Al1 Bi6 In5 (#115) was studied in PBE+D3(BJ) (remark: doubtful), where its density of states within about 0.4 eV of the Fermi level equals 0.249 states/eV per atom.
Within rev-vdW-DF2, NbWMo$_2$Se$_8$ (P$\bar{6}$m2, No. 187) (uniaxial strain ε = -0.75% along [1$\bar{1}$00]) is found to have a density of states within about 0.4 eV of the Fermi level of 0.256 states/eV per atom.
CaGa$_2$ (P6$_3$/mmc, No. 194) was studied in DFT-PBEsol, where its density of states within about 0.4 eV of the Fermi level equals 0.151 states/eV per atom and its highest zone-centre vibration of the computed cell equals 238.5 cm⁻¹.
dirhodium phosphide (Pnma, No. 62) was studied in DFT-r2SCAN (remark: doubtful), where its density of states within about 0.4 eV of the Fermi level equals 0.604 states/eV per atom.
Within DFT-PBE, Lu$_2$CoIn$_3$ (P6$_3$/mmc, No. 194) (opposite spins on successive (0001) layers) is found to have a density of states within about 0.4 eV of the Fermi level of 0.682 states/eV per atom and a largest spin moment on one atom of 0.000 μB.
Within DFT (LDA), TiNbWN3 (Pm) is found to have a density of states within about 0.4 eV of the Fermi level of 0.236 states/eV per atom.
Within DFT-PBEsol, Fe$_3$Ir$_6$GeSi$_2$ (P$\bar{3}$m1, No. 164) (keeping the Fe$_3$Co$_6$GeSi$_2$ lattice) is found to have a density of states within about 0.4 eV of the Fermi level of 0.876 states/eV per atom, a spin polarisation near the Fermi level of -42.14 % and a largest spin moment on one atom of 2.381 μB.
Hf$_5$TiN$_6$ (P4/mmm, No. 123) (+2% strain along the [100] axis, no transverse cell relaxation) was studied in DFT-r2SCAN, where its density of states within about 0.4 eV of the Fermi level equals 0.333 states/eV per atom.
Within DFT-PBEsol, FePt$_3$ (P4/mmm, No. 123) is found to have a density of states within about 0.4 eV of the Fermi level of 0.935 states/eV per atom and a largest spin moment on one atom of 3.190 μB. In experiments on FePt3 (Cu3Au type, Pm-3m), the ordered moment is 3.3 μB (for Fe, atomically ordered, neutron diffraction).
molybdenum(IV) telluride (Pa$\bar{3}$, No. 205) was studied in r²SCAN+rVV10, where its density of states within about 0.4 eV of the Fermi level equals 0.282 states/eV per atom, its spin polarisation near the Fermi level equals -84.69 % and its largest spin moment on one atom equals 2.153 μB.
Within DFT-PBEsol, Al$_8$BC$_5$ (R$\bar{3}$m, No. 166) (uniaxial strain ε = +0.8% along [0001]) (remark: doubtful) is found to have a density of states within about 0.4 eV of the Fermi level of 0.159 states/eV per atom.
Within DFT-r2SCAN, WRu (Imma, No. 74) is found to have a density of states within about 0.4 eV of the Fermi level of 0.803 states/eV per atom and an energy relative to the R-3m order of -56.75 meV/atom.
CoPt$_3$Ni$_4$Si$_8$ (Cm, No. 8) (uniaxial strain ε = -0.5% along [001]) was studied in DFT-PBEsol, where its density of states within about 0.4 eV of the Fermi level equals 0.280 states/eV per atom, its energy relative to the unstrained cell equals 0.189 meV/atom and its uniaxial stress, positive in tension equals -0.943 GPa.
Within GFN1-xTB (tight binding), Ti3O5 (C2/m) (+0.5% biaxial strain in the (100) plane) is found to have a density of states within about 0.4 eV of the Fermi level of 0.872 states/eV per atom, an energy relative to the unstrained cell of 0.564 meV/atom and a mean in-plane stress, positive in tension of 1.050 GPa.
WTiO4 (Pmn21) (at 6 GPa) was studied in vdW-DF-cx, where its density of states within about 0.4 eV of the Fermi level equals 0.406 states/eV per atom.
tin ditelluride (Fd$\bar{3}$m, No. 227) (ε$_{biax}$ = -3% in the (001) plane) was studied in DFT (LDA), where its density of states within about 0.4 eV of the Fermi level equals 0.614 states/eV per atom and its mean in-plane stress, positive in tension equals -1.614 GPa.